Simulation summary

rev-vdW-DF2//r²SCAN+rVV10 run on Co(0001) (clean surface), reaction Ru(EtCp)2 → C14H17Ru* + H* (by C-H scission; Ru(EtCp)2 = bis(ethylcyclopentadienyl)ruthenium) at a full inhibitor layer of ethanol (bound by EtOH → C2H5O* + ½ H2; 5.4 per nm²), less one molecule per cell,, 1.47 nm² cell (remark: not checked against measurements; an unconfirmed saddle; the reference layer relaxed to a lower form) finished: transition-state energy (relative to the separated reactants) = 0.91 eV, activation barrier (from the adsorbed state) = 1.38 eV, shift of the transition-state energy by the inhibitor (inhibited less uninhibited surface, each at its best site) = 1.30 eV
rev-vdW-DF2//r²SCAN+rVV10 run on W(110) (clean surface), reaction MoOCl4 → MoOCl3* + Cl* at a full inhibitor layer of 3-hexyne (bound by hexyne → C6H9* + ½ H2; 3.4 per nm²), 1.48 nm² cell (remark: not checked against measurements; its electronic state is in doubt) finished: transition-state energy (relative to the separated reactants) = -0.12 eV
optB88-vdW//r²SCAN+rVV10 run on bare Mo(110), reaction Mo(MeCp)(CO)2(NO) → Mo(MeCp)(CO)2* + NO* (Mo(MeCp)(CO)2(NO) = dicarbonyl(methylcyclopentadienyl)(nitrosyl)molybdenum), 1.12 nm² cell (remark: r2SCAN+rVV10 missed its lab check on barriers) finished: transition-state energy (relative to the separated reactants) = -4.36 eV
rev-vdW-DF2 on r²SCAN+rVV10 geometries run on HfSiO4 with an amorphous structure, reaction Si-O + H2 → Si-H + H-O of one molecule with one Si-O bond, at one 1.59 Å bond picked for a low transition state, with the attacked Si bonded to 4 O, and the leaving O to 1 Si and 1 Hf at an angle of 103° to the bond (remark: barely checked against measurements; a learned potential made the glass; probably about 0.2 eV too low, to judge by coupled cluster on molecules; the search is unsure in glasses with a metal; the attacked bond doesn't fully break) finished: transition-state energy (relative to the free gas and the empty glass) = 1.62 eV, activation barrier (from the molecule's lowest state beside the bond) = 1.56 eV
rev-vdW-DF2//r²SCAN+rVV10 run on Cu(111) (clean surface), reaction C5H7O2* + H2 → Hacac + H* at a full inhibitor layer of acetylacetone (enol) (bound by Hacac → C5H7O2* + ½ H2; 2.7 per nm²), 1.48 nm² cell (remark: r2SCAN+rVV10 missed its lab check on layers' densities and losses) finished: transition-state energy (relative to the separated reactants) = 0.52 eV, largest barrier from a minimum on the path itself = 0.46 eV, reaction energy (from the separated reactants to the adsorbed products) = 0.03 eV, reaction energy (from the separated reactants to the separated products) = 0.32 eV, desorption energy of the gaseous product = 0.30 eV
optB88-vdW//r²SCAN+rVV10 run on amorphous SiO2 film surface with an areal OH density of 4.1/nm², reaction Ru(PhEt)(Et-chd) → Ru(PhEt)* + Et-chd (Ru(PhEt)(Et-chd) = (1-ethyl-1,4-cyclohexadiene)(ethylbenzene)ruthenium) at a full inhibitor layer of butylphosphonic acid (bound by BuPO3H2 + OH* → PC4H10O3* + H2O; 3.4 per nm²), 1.45 nm² cell (remark: not checked against measurements; from a constrained structure, not a true saddle; one patch of a glass that a learned potential made; the constraint may raise the top; the slab has a lower form; the true top may be higher) finished: transition-state energy (relative to the separated reactants) = 3.08 eV, activation barrier (from the adsorbed state) = 4.31 eV, shift of the transition-state energy by the inhibitor (inhibited less uninhibited surface, each at its best site) = 3.10 eV
r²SCAN+rVV10 run on amorphous TiO2 with 4.1 OH per nm², reaction [C5H7O2]* + Ru(tmm)(CO)3 → [C5H7O2]Ru(tmm)(CO)2* + CO (Ru(tmm)(CO)3 = tricarbonyl(trimethylenemethane)ruthenium) at a full inhibitor layer of acetylacetone (enol) (bound by Hacac + OH* → C5H7O2* + H2O; 2.0 per nm²), 1.46 nm² cell (remark: not checked against measurements; one patch of a glass that a learned potential made) finished: transition-state energy (relative to the separated reactants) = 1.06 eV, activation barrier (from the adsorbed state) = 1.90 eV, reaction energy (from the separated reactants to the adsorbed products) = 0.91 eV, reaction energy (from the separated reactants to the separated products) = 1.11 eV
optB88-vdW//r²SCAN+rVV10 run on clean TiN(100) surface, reaction Ru(EtCp)(dmpd) → Ru(EtCp)* + dmpd* (Ru(EtCp)(dmpd) = (2,4-dimethylpentadienyl)(ethylcyclopentadienyl)ruthenium) at a full inhibitor layer of aniline (bound by aniline → C6H6N* + ½ H2; 4.5 per nm²), less one molecule per cell,, 1.78 nm² cell (remark: not checked against measurements; a structure isn't fully relaxed; from a constrained structure, not a true saddle; the inhibitors move aside, over an unknown barrier) finished: transition-state energy (relative to the separated reactants) = 3.28 eV, shift of the transition-state energy by the inhibitor (inhibited less uninhibited surface, each at its best site) = 3.29 eV
r²SCAN+rVV10 run on x = 1.5 composition of a-SiOₓ modeled by Si44O66, reaction Si-Si + H2O → Si-OH + H-Si of one molecule with one Si-Si bond, at one 2.42 Å bond picked for a low transition state and for a low product, with the attacked Si bonded to 2 O and 2 Si, and the leaving Si to 2 O and 2 Si at angles of 102°, 111° and 117° to the bond (remark: barely checked against measurements; the glass is a bond-switching model; probably about 0.2 eV too low, to judge by coupled cluster on molecules) finished: transition-state energy (relative to the free gas and the empty glass) = 0.97 eV, activation barrier (from the molecule's lowest state beside the bond) = 1.35 eV
r²SCAN+rVV10 run on Ru(0001) (clean surface), reaction HfCpCl3 → Hf(C5H5)Cl2* + Cl* (HfCpCl3 = trichloro(cyclopentadienyl)hafnium) at a full inhibitor layer of bis(dimethylamino)dimethylsilane (bound by SiMe2(NMe2)2 → SiC6H17N2* + ½ H2; 1.9 per nm²), less one molecule per cell,, 1.57 nm² cell (remark: not checked against measurements) finished: transition-state energy (relative to the separated reactants) = -2.27 eV, activation barrier (from the adsorbed state) = 0.22 eV, shift of the transition-state energy by the inhibitor (inhibited less uninhibited surface, each at its best site) = 0.61 eV, reaction energy (from the separated reactants to the adsorbed products) = -2.59 eV
rev-vdW-DF2 on r²SCAN+rVV10 geometries run on silicon-rich amorphous SiN:H containing 13 at.% hydrogen (modeled as Si52N56H16), reaction Si-N + NH3 → Si-NH2 + H-N of one molecule with one Si-N bond, at one 1.71 Å bond picked as typical, with the attacked Si bonded to 1 H and 3 N, and the leaving N to 3 Si at angles of 115° and 118° to the bond (remark: barely checked against measurements; the glass is a bond-switching model; probably about 0.2 eV too low, to judge by coupled cluster on molecules; the attacked bond doesn't fully break; includes a lasting rearrangement of the glass) finished: transition-state energy (relative to the free gas and the empty glass) = 2.97 eV
HSE06-D3(BJ)//r²SCAN+rVV10 run on amorphous Al2O3 film surface with an areal OH density of 7.2/nm², reaction [C2H5O]* + Mo(CO)6 → [C2H5O]Mo(CO)5* + CO at a full inhibitor layer of ethanol (bound by EtOH + OH* → C2H5O* + H2O; 5.4 per nm²), 1.11 nm² cell (remark: not checked against measurements; one patch of a glass that a learned potential made; the slab has a lower form) finished: transition-state energy (relative to the separated reactants) = 1.18 eV, activation barrier (from the adsorbed state) = 1.78 eV, reaction energy (from the separated reactants to the adsorbed products) = 1.16 eV, reaction energy (from the separated reactants to the separated products) = 1.19 eV